When imidazole adsorbed on amorphous Si3N4 with 4.3 NH2 and 4.3 NH per nm² (1.16 nm² cell) is calculated with r2SCAN+rVV10 (remark: one patch of a glass that a learned potential made; the slab has a lower form), the d_min(H_molecule–N_surface) is 2.04 angstrom, the d_min(N_molecule–H_surface) is 2.25 angstrom and the net molecular charge in the adsorbed state (Bader partitioning) is -0.02 e.